Simulation summary

rhombohedral Rb4SnBr6 in R-3c; DFT-HSE06; calculated least direct gap 4.16 eV; calculated band gap with spin-orbit coupling 3.93 eV; calculated least direct gap with spin-orbit coupling 3.94 eV
tetragonal Cs3Ca2H7 in I4/mmm; DFT-HSE06; calculated least direct gap 4.10 eV; calculated band gap with spin-orbit coupling 4.09 eV
trigonal Cs3RbCr2O8 in P-3m1; DFT-r2SCAN; calculated least direct gap 3.44 eV
trigonal ZnRhTeO6 in P-31c; DFT-HSE06; calculated least direct gap 1.01 eV